Formula, Space group, expt., Functional, Result
La₂Ga₃, No. 64, -, r²SCAN, "electrons per atom (filled shells, La 5d) 2.1; band centre from the Fermi level (filled shells, La 5d) -1.72 eV; electrons per atom (filled shells, La 4f) 0.1; band centre from the Fermi level (filled shells, La 4f) -1.15 eV; electrons per atom (filled shells, Ga 4s) 1.1; band centre from the Fermi level (filled shells, Ga 4s) -6.06 eV"
HfNiZnAl, No. 216, -, r²SCAN, unscreened plasma energy of free electrons 5.28 eV; lowest plasmon 16.23 eV; interband onset 0.79 eV; sunlight absorbed by an opaque piece 47 %; daylight through a 10 nm film 33 %; mean interband ε2 from 800 to 2500 nm 14
Mo₂Pd₄Pt₃, No. 2, -, r²SCAN, mean Bader basin volume (Mo) 13.0 Å³; mean Bader basin volume (Pd) 14.6 Å³; mean Bader basin volume (Pt) 16.9 Å³
sinkankasite (MnAl(HPO₄)₂(OH)·6H₂O), -, "density 2.27 g/cm³ (sinkankasite, measured specific gravity)", r2SCAN+U+rVV10, energy above hull 5 meV/atom; density 2.31 g/cm³
AgRu(PO4)2, C2/m, -, r²SCAN, field gradient Vzz (P) -3.65 ×10²¹ V/m²; field gradient's asymmetry (P) 0.27
BiGeTe3, C2/m, -, r2SCAN+rVV10, mean Bader basin volume (Bi) 26.7 Å³; mean Bader basin volume (Ge) 21.5 Å³; mean Bader basin volume (Te) 37.5 Å³
BiCoS, P213, -, r²SCAN, energy above hull 157 meV/atom; cohesive energy 3.50 eV/atom; density 9.43 g/cm³; formation energy with spin-orbit coupling -0.152 eV/atom
Ca₂CuO₃, No. 71, -, r²SCAN, "electrons per atom (filled shells, Cu 3d) 9.3; band centre from the valence band top (filled shells, Cu 3d) -3.13 eV; electrons per atom (filled shells, O 2p) 5.3; band centre from the valence band top (filled shells, O 2p) -3.10 eV"
Nb₄C₂AsS, No. 187, -, r²SCAN, volume 14.1 Å³ per atom
Fe5Zn3, Cmmm, -, r²SCAN, "electrons per atom (filled shells, Fe 3d) 6.8; band centre from the Fermi level (filled shells, Fe 3d) -2.62 eV; electrons per atom (filled shells, Zn 3d) 9.9; band centre from the Fermi level (filled shells, Zn 3d) -7.60 eV"
CaLaPtGe₂, No. 12, -, r²SCAN, colour CIELAB (L*) 71; colour CIELAB (a*) 1; colour CIELAB (b*) 1; colour CIELAB (C*) 1
BaAg₂SnSe₂S₂, No. 5, -, r²SCAN, r2SCAN gap without the coupling 0.59 eV
Sr₂LaPaBi₄, No. 10, -, r2SCAN+rVV10, electron effective mass 5.60 electron masses
Y2(SO4)3, C2/c, -, r²SCAN, elastic constant (C46) -4.9 GPa
Rb₂NaAgCl₅, No. 36, -, r2SCAN+rVV10, energy above hull 73 meV/atom; cohesive energy 3.06 eV/atom; density 3.20 g/cm³
PdAuSi, No. 216, -, r²SCAN, formation energy -0.27 eV per atom